First-principles data

Calculations on V_O with added H near the a-Al$_{2}$O$_{3}$/a-InGaZnO$_{4}$ interface (2.4 Å into the amorphous InGaZnO4 from interface 1) with HSE06 hybrid DFT (remark: one site in one model; a nearby site is lower; a lower state of another sort isn't counted; a lower structure may be missing; the passivant doesn't stay bonded at the defect; includes a wider rearrangement of the stack; not checked against measurements) yield a binding energy (positive if bound) relative to interstitial H 4.7 Å into the amorphous InGaZnO4 (Fermi level at the VBM of amorphous InGaZnO4) of 0.26 eV, a binding energy (positive if bound) relative to interstitial H 4.7 Å into the amorphous InGaZnO4 (Fermi level at mid-gap of amorphous InGaZnO4) of 0.26 eV and a binding energy (positive if bound) relative to interstitial H 4.7 Å into the amorphous InGaZnO4 (Fermi level at the CBM of amorphous InGaZnO4) of 0.26 eV. With r2SCAN+rVV10, we obtain for one CO molecule in Si$_{44}$N$_{62}$H$_{26}$ supercell representing amorphous SiN:H with 20 at% H (at one cell's bottleneck, in a ring of 6 Si and 6 N atoms, centred 0.84 Å from the nearest atom of the undisturbed glass, closest contact C to H 1.89 Å, at the transition state) (remark: the glass is a bond-switching model; for the intact gas, which may also react with the glass) a Bader charge of the molecule of -0.28 e, a bond length in the molecule of 1.163 Å, a largest displacement of an atom of the glass of 1.24 Å and a strain energy of the glass of 1.53 eV. Calculations on tungsten in an interstitial position in macedonite (PTO) with DD-RSH-CAM (remark: a lower state may be missing; an unsure finite-size correction; the guest may have taken a host atom's site; this method missed its lab check on levels) yield a zero phonon line (electron capture at charge +6) of 2.01 eV, a relaxation energy (electron capture at charge +6) of 0.81 eV, a mean phonon energy (electron capture at charge +6) of 69 meV, a lower bound on the Huang Rhys factor (electron capture at charge +6) of 11.8, a classical barrier to nonradiative capture (electron capture at charge +6) of 0.45 eV and an emission peak if radiative (electron capture at charge +6) of 1.21 eV. Calculations on an O atom (bonded to 1 In and 2 Ga; 3.71 Å from the defect) at interstitial H (charge -1; as a hydroxyl; nearest metals Zn at 2.3 Å, Ga at 2.5 Å, Zn at 2.6 Å, In at 2.8 Å and Zn at 2.9 Å) in amorphous oxide with a metal composition of In:Ga:Zn = 4:2:3 with r2SCAN meta-GGA (remark: not checked against measurements; a learned potential made the glass; it may ionize in a larger cell; metals trap two of the electrons, and in HSE06 such forms are almost never as stable as charge +1; includes a lasting rearrangement of the glass; without the cell's charged background, about 0.2 eV higher per unit of positive charge; with the core hole its sign may differ) yield an initial-state O 1s binding-energy shift (relative to its element's mean in the defect-free film) of -0.09 eV and an initial-state O 1s binding-energy shift (relative to the same atom without the defect) of 0.01 eV. With rev-vdW-DF2, we obtain for the (111) face of Rh$_{2}$Si in Pnma, orthorhombic (outer planes as cut: Rh/Rh/Rh/Rh at depths of 0.0/0.1/0.3/0.5 Å, axes: 5.5 × 3.9 × 7.4 Å) (remark: not checked against measurements) a work function of 4.62 eV. With DFT (PBEsol), we obtain for In$_{4}$Lu$_{5}$Ni$_{2}$ in Pbam, orthorhombic (r2SCAN structure, axes c < a < b) a product ρλ of resistivity and mean free path (constant mean free path, along a) of 25.8 ×10⁻¹⁶ Ω m², a product ρλ of resistivity and mean free path (constant mean free path, along b) of 42.1 ×10⁻¹⁶ Ω m², a product ρλ of resistivity and mean free path (constant mean free path, along c) of 12.3 ×10⁻¹⁶ Ω m² and a product ρλ of resistivity and mean free path (constant mean free path, from the conductivity's mean over directions) of 20.9 ×10⁻¹⁶ Ω m². Calculations on interstitial H next to interstitial N in wurtzite AlN in P63mc (charge -2, Cs symmetry, local vibrational mode: the 3rd highest of 4) with PBEsol at r2SCAN's lattice yield a harmonic wavenumber (72-site cell, one k-point) of 1131 cm-1. With RPBE//rev-vdW-DF2, we obtain for the surface reaction AlH(CH$_{3}$)_ads → Al(CH$_{3}$)_ads + H_ads on Al$_{3}$Sc(111), Al/Sc termination (remark: this method puts whole depositions too far uphill) a reaction energy (each species adsorbed separately) of -0.08 eV. Calculations on amorphous SiO$_{2}$ with free OH (rearranged, 2.8 HF adsorbed per nm²) (1.45 nm² cell) with r2SCAN+rVV10 (remark: a rebuilt layer, which a real surface needn't reach; one patch of a glass that a learned potential made) yield a number of broken back bonds in the cell of 8. With DFT-LDA, we obtain for Ruddlesden-Popper Sr4Ti3O10 ((001) film clamped to the lattice of SrVO3, space group Cmce) (remark: not checked against measurements) a strain energy relative to the stress-free cell of 151.4 meV per formula unit, a mean in-plane stress (positive if tensile) of -6.1 GPa and an imposed biaxial strain (positive if tensile) of -1.89 %. With r2SCAN-D4//ωB97X-D3(BJ), we obtain for the gas-phase ion-pair formation e⁻ + SnH2(OMe) → SnH(OMe)⁺ + H⁻ + e⁻ (remark: not checked against measurements) a thermochemical threshold energy at 0 K of 9.30 eV. With scalar-relativistic Hartree-Fock, we obtain for a pair of neutral N and Ge atoms in vacuum (lowest electronic state found, relative to the separate atoms) (remark: not checked against measurements) an interaction energy (0.9 Å apart) of 58.54 eV, an interaction energy (1 Å apart) of 35.14 eV, an interaction energy (1.1 Å apart) of 20.15 eV, an interaction energy (1.2 Å apart) of 10.83 eV, an interaction energy (1.3 Å apart) of 5.274 eV and an interaction energy (1.4 Å apart) of 2.154 eV. Calculations on C substituting for Si at the coincidence interface of Si-terminated NiSi2(111) with Ti-terminated TiN(111) (one solute atom per 0.88 nm², matched at 7:12 surface cells, rotated by 10.9°, TiN strained by -2.8% and -2.8%) with RPBE (remark: the same calculation in r2SCAN missed its lab check; an idealized interface, with no sites tried inside the TiN; the conductor would break within itself first) yield a Rice-Wang change in the work of separation per solute atom (negative if embrittling) (solute on the TiN fracture surface) of -0.86 eV. Calculations on the reaction Al(CH₃)₂* + RuF₅* → Al(CH₃)₂F* + RuF₄* on the Al-terminated RuAl(100) surface with r2SCAN+rVV10//rev-vdW-DF2 (remark: this method puts whole depositions too far uphill) yield a reaction energy (each species adsorbed separately) of -2.81 eV. With DFT (PBEsol), we obtain for titanium (Ti) in P6$_{3}$/mmc, hexagonal (in tension along [10-10], other stresses relaxed) (remark: in r2SCAN the structure is unstable, or nearly so, even before it's strained; sensitive to the electronic smearing) a true tensile stress (at 1% tensile strain) of 1.20 GPa, a true tensile stress (at 2.5% tensile strain) of 2.91 GPa, a true tensile stress (at 5% tensile strain) of 5.43 GPa, a true tensile stress (at 7.5% tensile strain) of 7.40 GPa, a true tensile stress (at 10% tensile strain) of 8.44 GPa and a true tensile stress (at 12.5% tensile strain) of 9.47 GPa. With rev-vdW-DF2, we obtain for the surface reaction Mo(cyclo[CCHCHCHCHCH])(C$_{6}$H$_{6}$)_ads → Mo(C$_{6}$H$_{6}$)_ads + cyclo[CCHCHCHCHCH]_ads on Mo(110) (remark: this method missed its lab check; the barrier may be too low, as DFT didn't follow the whole path; the barrier may be far too high, as the path may not begin at the reactant's lowest pose) an activation barrier from the adsorbed reactant of 1.02 eV. With transition-state theory on ωB97M-V//r2SCAN+rVV10, we obtain for the reaction O-H* + GaMe3 → O-GaMe2* + CH4 (GaMe3 = trimethylgallium) at a full inhibitor layer of (dimethylamino)trimethylsilane (bound by SiMe3(NMe2) + H* → SiC3H9* + C2H7N; 2.7 per nm²) on amorphous Al$_{2}$O$_{3}$ with 7.2 OH/nm² (1.11 nm² cell, gas at 10 Pa) (remark: not checked against measurements; one patch of a glass that a learned potential made; the slab has a lower form; with estimated vibrations) a Arrhenius activation energy of the reaction from the adsorbed state (250 °C) of 0.92 eV, a log10 of the rate constant of the reaction from the adsorbed state in s⁻¹ (250 °C) of 1.1, a log10 of the reverse rate constant in s⁻¹ (250 °C) of -7.5, a Arrhenius activation energy of desorption of the gaseous product (250 °C) of 0.09 eV, a log10 of the rate constant of desorption of the gaseous product in s⁻¹ (250 °C) of 11.6 and a log10 of the reaction probability per collision (250 °C) of -9.9. Calculations on O vacancy decorated with 2 H atoms near the amorphous HfO$_{2}$/amorphous In$_{2}$O$_{3}$ interface (1.3 Å into the amorphous In2O3 from interface 1) with HSE06 hybrid DFT (remark: one site in one model; a nearby site is lower; a lower state of another sort isn't counted; a lower structure may be missing; the passivant doesn't stay bonded at the defect; not checked against measurements) yield a binding energy (positive if bound) relative to 2 free H atoms (Fermi level at the VBM of amorphous In2O3) of 9.63 eV, a binding energy (positive if bound) relative to 2 free H atoms (Fermi level at mid-gap of amorphous In2O3) of 7.59 eV and a binding energy (positive if bound) relative to 2 free H atoms (Fermi level at the CBM of amorphous In2O3) of 5.55 eV. With HSE06 on r2SCAN geometries, we obtain for an In atom (bonded to 5 O; 3.65 Å from the defect) at interstitial H (charge +1; as a hydroxyl; nearest metals Zn at 2.7 Å, In at 2.7 Å, In at 2.9 Å, Zn at 3.0 Å and In at 3.2 Å) in non-crystalline In-Zn oxide of metal composition In:Zn = 2:1 (remark: such values missed their lab check, which had only other elements; a learned potential made the glass) a quadrupole coupling C_Q of ¹¹⁵In of 221 MHz. With a collision-limit estimate on PBE0-D3(BJ) with Lindemann falloff, we obtain for the gas-phase reaction Ta(CH3O)5 → Ta(CH3O)4 + CH3O (remark: not checked against measurements) a log10 of an upper bound on the rate constant in s⁻¹ (300 °C, in 100 Pa of N2) of -17.4. With ωB97M-V//ωB97X-D3(BJ), we obtain for the gas-phase dissociative electron attachment e⁻ + GeH3(SMe) → GeH3 + SMe⁻ (remark: not checked against measurements) a thermochemical threshold energy at 0 K of 1.32 eV. With HSE06 hybrid DFT, we obtain for substitutional antimony on the beryllium site in wurtzite beryllium oxide a highest stable charge of 3 e and a lowest stable charge of -5 e. Calculations on the etch step SF6(g) → 2 F (each on 1 Al) + SF4 (on 1 Ni), where the SF4 is held only through its F, with no bond from its S to the surface (SF6 breaking its S-F bond) on clean NiAl(110) (0.92 nm² cell) with transition-state theory on rev-vdW-DF2//r2SCAN+rVV10 (remark: not checked against measurements; a structure isn't fully relaxed) yield a log10 of the rate of crossing the barrier in s⁻¹ (from the gas at 1 Torr, per free site, 25 °C) of 4.1, a log10 of the rate of crossing the barrier in s⁻¹ (from the gas at 1 Torr, per free site, 250 °C) of 4.0 and a log10 of the rate of crossing the barrier in s⁻¹ (from the gas at 1 Torr, per free site, 600 °C) of 4.2. Calculations on monoclinic P21/c Hf$_{0.5}$Zr$_{0.5}$O$_{2}$ with 18.8% cation-site Cr doping and 4.69% of O sites vacant for charge compensation (stress-free, one quasi-random Hf13Zr13Cr6O61 cell) with r2SCAN+rVV10 (remark: not checked against measurements; the atoms moved further after the cell was relaxed, which leaves some stress) yield a computed band gap (counting any defect levels) of 1.76 eV.